Computed values

A nanosheet of InAl2P3 (P3m1, no. 156) (layer number N = 1) was studied in DFT-PBEsol (remark: doubtful), where its near-Fermi-level density of states (DOS, window half-width ≈ 0.2 eV) equals 0.355 states/eV per atom.

The (100) surface plane of δ′-Ti2N (film 4.1 angstroms in thickness) was studied in AM05, where its vacuum work function equals 2.84 eV.

SiGe3C4 (P-43m) was studied in GFN1-xTB (tight binding), where its energy relative to the composition-weighted average of SiC and GeC in their F-43m forms equals -57.52 meV/atom.

Within PW91, the (111) surface of Ta3Cu (Pm-3m) (7.0 Å film) is found to have a vacuum work function of 4.37 eV.